Calculated properties

We ran HSE06 on r2SCAN geometries on an O atom (bonded to 2 In and 2 Ga at 1.85 to 2.31 Å) in amorphous InGaZnO4 quenched at 270 K/ps (defect-free, quenched sample 5) (remark: such values missed their lab check; a learned potential made the glass) and found that its quadrupole coupling C_Q of ¹⁷O is 2.72 MHz.
When an O atom (bonded to 2 In and 1 Ga at 1.88 to 2.21 Å) in amorphous phase of In-Ga-Zn-O with 5:1:3 cation stoichiometry (defect-free, quenched sample 2) is calculated with HSE06 on r2SCAN geometries (remark: such values missed their lab check; a learned potential made the glass), the quadrupole coupling C_Q of ¹⁷O is 4.41 MHz.
We ran LAK on r2SCAN geometries on an O atom (bonded to 1 In, 1 Ga and 2 Zn; 2.84 Å from the defect) at interstitial H (charge -1; as H on metal; nearest metals Zn at 1.7 Å, Zn at 1.7 Å, Ga at 2.8 Å, Zn at 3.0 Å and In at 3.1 Å) in amorphous phase of In-Ga-Zn-O with 5:1:6 cation stoichiometry (remark: such values missed their lab check; a learned potential made the glass; usually not the lowest form at this charge) and found that its quadrupole coupling C_Q of ¹⁷O is 1.71 MHz.
We ran LAK on r2SCAN geometries on an O atom (bonded to 3 In and 1 Zn; 3.51 Å from the defect) at interstitial H (charge +1; as a hydroxyl; nearest metals In at 2.6 Å, In at 2.6 Å, In at 2.7 Å, In at 2.8 Å and In at 2.8 Å) in amorphous indium zinc oxide with an atomic In:Zn ratio of 1:1 (remark: such values missed their lab check; a learned potential made the glass; includes a lasting rearrangement of the glass) and found that its quadrupole coupling C_Q of ¹⁷O is 1.76 MHz.
When an O atom (bonded to 1 Ga and 2 Zn at 1.80 to 1.96 Å) in amorphous phase of In-Ga-Zn-O with 1:3:6 cation stoichiometry (defect-free, quenched sample 1) is calculated with r²SCAN (remark: such values missed their lab check; a learned potential made the glass), the quadrupole coupling C_Q of ¹⁷O is 4.50 MHz and the field-gradient asymmetry η is 0.56.
When an O atom (bonded to 3 Ga; 2.12 Å from the defect) at interstitial H (charge -1; as a hydroxyl; nearest metals Ga at 2.3 Å, Ga at 2.5 Å, Ga at 2.6 Å, Ga at 2.9 Å and Ga at 3.2 Å) in non-crystalline Ga2O3 is calculated with r²SCAN (remark: such values missed their lab check; a learned potential made the glass; metals trap two of the electrons, and in HSE06 such forms are almost never as stable as charge +1; includes a lasting rearrangement of the glass), the quadrupole coupling C_Q of ¹⁷O is 5.12 MHz and the field-gradient asymmetry η is 0.37.
When an O atom (bonded to 1 In, 1 Ga and 2 Zn; to 1 Ga and 2 Zn without the defect; 2.83 Å from the defect) at an O vacancy (charge +2; the missing O was bonded to 1 In, 1 Ga and 2 Zn; nearest metals Zn at 2.1 Å, Zn at 2.1 Å, In at 2.4 Å, Ga at 2.6 Å and In at 3.0 Å) in amorphous phase of In-Ga-Zn-O with 2:1:3 cation stoichiometry is calculated with r²SCAN (remark: such values missed their lab check; a learned potential made the glass), the quadrupole coupling C_Q of ¹⁷O is -2.18 MHz and the field-gradient asymmetry η is 0.52.
When an O atom (bonded to 2 In and 2 Zn at 2.02 to 2.30 Å) in amorphous indium zinc oxide with an atomic In:Zn ratio of 1:3 (defect-free, quenched sample 4) is calculated with HSE06 on r2SCAN geometries (remark: such values missed their lab check; a learned potential made the glass), the quadrupole coupling C_Q of ¹⁷O is 2.29 MHz.
When an O atom (bonded to 4 In; 2.96 Å from the defect) at an O vacancy holding one H (charge -1; as H on metal; the missing O was bonded to 3 In and 1 Zn; nearest metals In at 1.7 Å, In at 2.1 Å, In at 2.5 Å, In at 2.7 Å and Zn at 3.7 Å) in amorphous phase of In-Ga-Zn-O with 3:1:2 cation stoichiometry is calculated with LAK on r2SCAN geometries (remark: such values missed their lab check; a learned potential made the glass; it may ionize in a larger cell; metals trap two of the electrons, and in HSE06 such forms are almost never as stable as charge +1), the quadrupole coupling C_Q of ¹⁷O is 2.42 MHz.
When an O atom (neighbours In at 2.13 Å (which has 6 O), In at 2.17 Å (6 O), In at 2.26 Å (6 O), In at 2.39 Å (5 O); 3.6 Å from the defect) at interstitial H (charge -1; as H on metal; nearest metals In at 1.9 Å, In at 2.0 Å, Ga at 3.0 Å, In at 3.1 Å and In at 3.4 Å) in amorphous In-Ga oxide (In:Ga = 3:1) is calculated with LAK on r2SCAN geometries (remark: such values missed their lab check; a learned potential made the glass; usually not the lowest form at this charge; includes a lasting rearrangement of the glass; the sign means little, as η is near 1), the quadrupole coupling C_Q of ¹⁷O is -2.14 MHz and the field-gradient asymmetry η is 0.92.
When an O atom (bonded to 4 In at 2.10 to 2.29 Å) in non-crystalline In2O3 (defect-free, quenched sample 4) is calculated with r2SCAN with semicore states (remark: such values missed their lab check; a learned potential made the glass), the quadrupole coupling C_Q of ¹⁷O is 2.31 MHz.
When an O atom (bonded to 1 In, 1 Ga and 1 Zn; 3.60 Å from the defect) at an O vacancy (charge +2; the missing O was bonded to 2 Ga and 1 Zn; nearest metals Zn at 2.2 Å, Ga at 2.3 Å, Ga at 2.3 Å, Ga at 3.0 Å and Ga at 3.2 Å) in amorphous phase of In-Ga-Zn-O with 1:2:1 cation stoichiometry is calculated with HSE06 on r2SCAN geometries (remark: such values missed their lab check; a learned potential made the glass), the quadrupole coupling C_Q of ¹⁷O is 4.55 MHz.
When an O atom (bonded to 2 In and 1 Zn; 3.02 Å from the defect) at an O vacancy holding one H (charge -1; as H on metal; the missing O was bonded to 2 In and 1 Zn; nearest metals Ga at 1.1 Å, Zn at 1.8 Å, Zn at 2.0 Å, In at 3.3 Å and Zn at 3.4 Å) in amorphous In-Ga-Zn oxide (In:Ga:Zn = 3:1:1) is calculated with LAK on r2SCAN geometries (remark: such values missed their lab check; a learned potential made the glass; it may ionize in a larger cell; metals trap two of the electrons, and in HSE06 such forms are almost never as stable as charge +1; the sign means little, as η is near 1), the quadrupole coupling C_Q of ¹⁷O is -4.53 MHz.
When an O atom (neighbours Ga at 1.80 Å (which has 4 O), Ga at 1.86 Å (4 O), Zn at 1.96 Å (4 O); 3.42 Å from the defect) at interstitial H (charge -1; as H on metal; nearest metals Zn at 1.7 Å, Zn at 1.8 Å, Ga at 2.2 Å, Zn at 2.9 Å and Zn at 3.1 Å) in amorphous phase of In-Ga-Zn-O with 1:1:2 cation stoichiometry is calculated with LAK on r2SCAN geometries (remark: such values missed their lab check; a learned potential made the glass; usually not the lowest form at this charge; includes a lasting rearrangement of the glass), the quadrupole coupling C_Q of ¹⁷O is 4.07 MHz and the field-gradient asymmetry η is 0.87.
When an O atom (bonded to 2 Ga and 2 Zn; 3.87 Å from the defect) at an O vacancy holding one H (charge +1; as H on metal; the missing O was bonded to 3 Ga; nearest metals Ga at 1.8 Å, Ga at 2.0 Å, Ga at 2.3 Å, Zn at 3.2 Å and Ga at 3.3 Å) in amorphous gallium zinc oxide with an atomic Ga:Zn ratio of 2:1 is calculated with HSE06 on r2SCAN geometries (remark: such values missed their lab check; a learned potential made the glass; the sign means little, as η is near 1), the quadrupole coupling C_Q of ¹⁷O is -2.45 MHz.
We ran LAK on r2SCAN geometries on an O atom (bonded to 2 In, 1 Ga and 1 Zn; 2.57 Å from the defect) at interstitial H (charge -1; as H on metal; nearest metals In at 1.8 Å, Zn at 2.0 Å, In at 2.8 Å, Ga at 2.9 Å and Zn at 3.2 Å) in amorphous In-Ga-Zn oxide (In:Ga:Zn = 1:3:2) (remark: such values missed their lab check; a learned potential made the glass; usually not the lowest form at this charge) and found that its quadrupole coupling C_Q of ¹⁷O is 3.63 MHz.